First-principles data

r²SCAN+rVV10//rev-vdW-DF2 run on reaction RhCp(CO)2* → Rh(cyclo[CCHCHCHCH])(CO)2* + H* on Rh(211) precovered with 1.7 (Cp) per nm², 1.78 nm² cell (remark: the same calculation in rev-vdW-DF2 missed its lab check on clean surfaces' barriers; the layer rearranges into a higher form than its reference, and a lower one may exist; the search may have missed a lower arrangement of the layer; the barrier may be too low, as DFT didn't follow the whole path; DFT didn't follow the whole path; the saddle is mainly another motion than the bond's breaking; the slab's lower magnetic state isn't used) finished: saddle-point energy with respect to the gaseous reactant = -4.16 eV
HSE06 run on monoclinic Ga2O3, Ga-site Pt (Pt_Ga), charge 0, spin 1/2, on the Ga site with 6 O at a mean 2.00 Å, about C1 symmetry, nucleus: Ga with 6 O at 1.93 to 2.13 Å, 3.13 Å from the atom with the most spin (remark: the isotropic part lacks core polarization) finished: ⁶⁹Ga isotropic hyperfine coupling = -16.7 MHz, ⁶⁹Ga anisotropic hyperfine parameter b (A∥ = a + 2b) = 0.21 MHz
LAK on r²SCAN geometries run on crystalline germanium (Fd-3m) with 6.8×10²⁰ cm⁻³ of beryllium impurities occupying 1.56% of the lattice sites, periodic array of neutral dopants, at the undoped r2SCAN lattice, no spin-orbit coupling, conduction band edge taken at L (remark: not checked against measurements) finished: calculated bandgap of the undoped material = 0.754 eV
r²SCAN molecular dynamics run on AlN (space group P6_3mc, no. 186), Al PKA, wurtzite structure, bonded to 4 N, 192-atom cell at 0 K, kicked about 3° off [000-1], 69° from pointing at a bonded neighbour, on a line that passes 0.2 Å from the N atom 3.1 Å ahead, one trajectory after a recoil of 106 eV finished: PKA displacement magnitude Δr(t = 405.61 fs) = 4.78 Å
binary-encounter-Bethe (BEB) theory on G0W0 levels//ωB97X-D3(BJ) run on gaseous MoCl3(PMe3), name: trichloro(trimethylphosphine)molybdenum (remark: not checked against measurements; a ground state's spin is unsure) finished: Maxwellian electron-impact ionization rate coefficient at T_e = 2 eV = 1.1e-15 m³/s, Maxwellian electron-impact ionization rate coefficient at T_e = 3 eV = 7.9e-15 m³/s, Maxwellian electron-impact ionization rate coefficient at T_e = 5 eV = 4.7e-14 m³/s, Maxwellian electron-impact ionization rate coefficient at T_e = 10 eV = 2.3e-13 m³/s
HSE06 ΔSCF on r²SCAN+rVV10 geometries run on hydroxylated (0001) surface of α-Al2O3 with a bridging OH density of 15.3 nm⁻², I atom (bonded to In; accepting 2 H bonds from O; one of 3 alike) of intact adsorbed InI3, coverage 0.73 per nm² (remark: its lab check passed, but had no case like this) finished: I 3d5/2 BE (vs. E_vac of the adsorbate-free surface, one-point calibration to experiment) = 623.24 eV
r²SCAN+rVV10 run on unsupported 6-cation-layer HfO2 (001) slab cleaved from the monoclinic P21/c phase, 2×1 cell, bare, doped with 2 Lu for Hf and 1 O vacancy per 53 Å² cell, dopants in the second cation layer (remark: not checked against measurements; includes a move of the O vacancy to the surface; the k-mesh can miss a band edge; 4f levels left out) finished: depth of the valence band maximum below the vacuum level of the face near the dopants = 6.34 eV, ionisation energy of the far face = 7.41 eV, χ (dopant-side surface) = 2.77 eV, surface electron affinity on the side of the slab furthest from the dopant atoms = 3.83 eV, calculated band-gap energy (counting any surface states) = 3.57 eV
harmonic transition-state theory on r²SCAN+rVV10//rev-vdW-DF2 run on reaction Zr(CH3NCH2)(N(CH3)2)2(Cp)* → Zr(N(CH3)2)2(Cp)* + CH3NCH2* on Al-terminated D023-ZrAl3(110) (remark: the same calculation in rev-vdW-DF2 missed its lab check on barriers) finished: log10(k_f/s⁻¹) at 200 °C = 5.5, log10(k_f/s⁻¹) at 300 °C = 6.7, log10(k_f/s⁻¹) at 400 °C = 7.5, log₁₀(k_−1/s⁻¹), reverse step, per site with θ = 1 for each reacting adsorbate, T = 300 °C = 2.3
DD-r²SCAN run on c-In2O3, In-site Sn neighboring O-site C (Sn_In–C_O), in its lowest form at each charge (remark: the pair may not be bound; not checked against measurements) finished: relaxation volume in charge state +2 with the Fermi level at the valence band maximum = 4.5 Å3, relaxation volume at charge +2, Fermi level at the bottom of the conduction band = 15.9 Å3
harmonic transition-state theory on RPBE//rev-vdW-DF2 run on the reaction Hf(CH3O)(MeCp)2N* → Hf(MeCp)2N* + CH3O* on Hf/N-terminated HfN(100) (remark: an adsorbate's ring lies on the surface, and has nearly left its metal) finished: log₁₀(k_−1/s⁻¹), reverse step, per site with θ = 1 for each reacting adsorbate, T = 300 °C = 6.3
ωB97X-D3(BJ) run on the reactant complex of the gas-phase ligand exchange Rh(hfac)(CO)2 + AlH(CH3)2 → RhH(CO)2 + Al(hfac)(CH3)2, singlet; hfac: hexafluoroacetylacetonate finished: Rh–O distance (bond broken in the reaction) = 2.08 Å, Mayer bond order (MBO) of the Rh–O bond cleaved during the reaction = 0.30, Al–H distance (bond broken in the reaction) = 1.59 Å, Mayer bond order (MBO) of the Al–H bond cleaved during the reaction = 0.95, distance between the Rh and H atoms that become bonded in the reaction = 3.41 Å, bond order (Mayer) of the Rh–H bond formed on going from reactants to products = 0.02
LAK on r²SCAN geometries run on gallium zinc oxide (amorphous, 2 Ga per 1 Zn), Ga atom (with a share of the trapped electrons; neighbours O at 1.89, 1.90 and 1.99 Å; nearest metal Zn at 2.43 Å; 3.12 Å from the defect) at interstitial H (charge -1; as a hydroxyl; nearest metals Ga at 2.4 Å, Zn at 2.7 Å, Ga at 2.8 Å, Ga at 3.0 Å and Ga at 3.0 Å) (remark: such values missed their lab check; a learned potential made the glass; metals trap two of the electrons) finished: gallium-71 quadrupolar coupling C_Q = -23.3 MHz, EFG asymmetry parameter η = 0.58
PBEsol run on amorphous InGaZnO4 with a surface OH density of 6.9 nm⁻², band of the skeletal bend at C bonded to three C and N (mixed with the rock of CH3 bonded to C; the 2nd highest in wavenumber of 3 such; one mode per cell) at the reacting site before the step O-SiH2(NHtBu)* + H2O → O-SiH2(OH)* + tBuNH2 (earlier: SiH2(NHtBu)2 binds at O-H and loses NHtBu as tBuNH2), 1.2 nm² cell (remark: such values missed their lab check in r2SCAN+rVV10; one small patch, and a learned potential made the glass) finished: harmonic vibrational frequency = 377 cm^-1
LAK on r²SCAN geometries run on Si3Ge (P-4m2) with Tl on 12.5% of the Ge sites (1.5×10²¹ cm⁻³), ordered alloy, periodic array of neutral dopants, at the undoped r2SCAN lattice, no spin-orbit coupling (remark: not checked against measurements) finished: free-hole density normalized to the dopant density (p/N_dop) = 1
r²SCAN run on Ti at the coincidence interface of Cu(111) with Mo(110), one solute atom per 1.11 nm², matched at 10:8 surface cells, rotated by 5.3°, Mo strained by 0.3% and -1.7% (remark: this method missed its lab check; an idealized interface, with no sites tried inside the Mo; the conductor would break within itself first) finished: Rice-Wang embrittlement energy per solute atom, signed negative for embrittlers and positive for cohesion enhancers, solute ending up on the Mo fracture surface = 0.56 eV, change in work of separation per unit area (solute on the Mo fracture surface) = 0.08 J m⁻²
r²SCAN run on fluorite CaF2, H interstitial neighboring Ca-site Y (H_i–Y_Ca), charge 0, C4v symmetry, local vibrational mode: the highest of 3, mainly a stretch of Y-H finished: H→D isotope shift of the defect's harmonic vibrational frequency = -300.8 cm^-1, harmonic H/D frequency ratio with the defect's H replaced by D = 1.389
r²SCAN+rVV10 run on a single H adatom on bare InP(110) finished: nearest-neighbour distance to In at the saddle point for the most facile hop = 1.82 Å, height h at the TS of the most favorable hop, above the top atom of the clean surface = 0.67 Å, q_Bader(TS), lowest-barrier hop = -0.25 e, absolute Hirshfeld spin moment of the adatom at the saddle point of the easiest hop = 0.12 μ_B
r²SCAN run on indium zinc oxide (amorphous, 1 In per 3 Zn), Zn atom (bonded to 4 O; 3.27 Å from the defect) at an O vacancy holding two H (charge +2; as one H on metal and a hydroxyl; the missing O was bonded to 4 Zn; nearest metals Zn at 1.9 Å, Zn at 1.9 Å, Zn at 2.1 Å, Zn at 3.2 Å and Zn at 3.4 Å) (remark: such values missed their lab check; a learned potential made the glass; the sign means little, as η is near 1) finished: ⁶⁷Zn NMR quadrupolar coupling parameter C_Q = 12.5 MHz, EFG asymmetry parameter η = 0.97
BEEF-vdW on rev-vdW-DF2 geometries run on clean Ir(111), ordered monolayer of the amine C10H6F17N (R-NH2 → RNH2*, R = 1H,1H,2H,2H-perfluorodecyl), 3.14 molecules per nm², 2 per cell (remark: this kind of calculation missed its lab check; such changes were mostly too negative) finished: WF shift vs. uncoated substrate = -1.60 eV
B2GP-PLYP-D3(BJ)//ωB97X-D3(BJ) run on gas-phase dissociative ionization e⁻ + Mn(iPr-amd)2 → Mn(iPr-amd) + iPr-amd⁺ (rearranged) + 2 e⁻, iPr-amd: N,N'-diisopropylacetamidinato (remark: not checked against measurements) finished: minimum energy thermochemically required for the reaction at 0 K = 9.64 eV
r²SCAN+rVV10 on rescaled PBEsol geometries run on TiN (space group Fm-3m, no. 225), kink in the [010]-directed step bounding the (100) terrace, unreconstructed, from the vicinal (13 -1 3) surface with kinks 6.3 Å apart and terraces 9.1 Å wide, mean of its two sorts of kink (remark: this method missed its lab check; a single point with large forces left, so relaxing it would change the energy; run without spin, though a magnetic state lies lower) finished: kink creation energy = 474 meV
rev-vdW-DF2 run on reaction MoCl4(g) + 6 Si2Cl6(g) → MoSi2(s) + 10 SiCl4(g) (remark: this method missed its lab check, putting depositions too far uphill) finished: electronic reaction energy ΔE_r = -4.43 eV, reaction free energy ΔG(T = 200 °C, p_i = 1 bar for each gas) = -5.76 eV, reaction free energy ΔG(T = 300 °C, p_i = 1 bar for each gas) = -5.99 eV, reaction free energy ΔG(T = 400 °C, p_i = 1 bar for each gas) = -6.21 eV
r²SCAN run on gallium zinc oxide (amorphous, 1 Ga per 2 Zn), O atom (bonded to 2 Ga and 2 Zn; 3.91 Å from the defect) at an O vacancy (charge +2; the missing O was bonded to 1 Ga and 2 Zn; nearest metals Zn at 1.8 Å, Ga at 1.9 Å, Zn at 2.2 Å, Ga at 3.1 Å and Zn at 3.4 Å) (remark: not checked against measurements; a learned potential made the glass; includes a lasting rearrangement of the glass; without the cell's charged background, about 0.2 eV higher per unit of positive charge; with the core hole its sign may differ) finished: initial-state O 1s core-level binding energy shift relative to the O average in the defect-free film = -0.31 eV, defect-induced initial-state shift in the O 1s binding energy of the same atom = 0.03 eV
DD-RSH-CAM run on trigonal NbLiO3, Nb-site Pb (Pb_Nb) (remark: spin-orbit coupling matters here, and is left out; this method missed its lab check) finished: trap level E_t − E_v (+/−) = 2.06 eV, trap depth E_c − E_t (+/−) = 4.13 eV, trap level E_t − E_v (−/3−) = 4.37 eV, trap depth E_c − E_t (−/3−) = 1.82 eV